Simulation summary

crystal & symmetry & method & remark & formation energy from the elements [eV atom⁻¹] & experimental value \\
\hline
In2TeO3 & Pma2 & rVV10 & - & -0.94 & - \\
ZrSiO4 & P-4m2 & MS2 & doubtful: it includes the strain energy of another functional's geometry & -2.72 & ZrSiO4 (phase not stated): formation enthalpy = -2033.4 kJ/mol (298 K) \\
Rb2Au2Zr2PN3 & Fmm2 & DFT-PBEsol & - & -0.55 & - \\
Pb2SbNbO6 & Pmm2 & DFT (LDA) & doubtful: it includes the strain energy of another functional's geometry & -1.87 & - \\
CaZrFe4 & F-43m & DFT-PBEsol & - & 0.01 & - \\
Bi2Sb2Se3Te3 & Cm & vdW-DF-C09 & - & -0.24 & - \\
CdSnSe2 & P-4m2 & MACE-MPA-0 (machine-learned potential) & - & -0.39 & - \\
PbSi4C5 & P3m1 & PET-OMAD-S (machine-learned potential) & - & 0.24 & - \\
Ba2TiVS6 & P-3m1 & DFT-PBE & doubtful: it includes the strain energy of another functional's geometry & -1.50 & - \\
ThMg2 & Fd-3m & PET-OMat-S (machine-learned potential) & - & 0.01 & ThMg2 (phase not stated): formation enthalpy = -7.5 kcal/mol (298 K) \\
NbRu & R-3m & SevenNet-0 (machine-learned potential) & - & -0.05 & - \\
Rb3TaNb2O9 & Cm & DFT-PBEsol & - & -2.61 & - \\
PbSnAs2 & R3m & PBEsol+D3(BJ) & doubtful: it includes the strain energy of another functional's geometry & 0.19 & - \\
monoclinic CuF2 & P21/c & SevenNet-0 (machine-learned potential) & not the ground state & -1.47 & formation enthalpy = -542.7 kJ/mol (298 K) \\
NiBrI & R3m & rev-vdW-DF2 & - & -0.50 & - \\
Mn2AlB & Pmn21 & MACE-MPA-0 (machine-learned potential) & - & -0.16 & - \\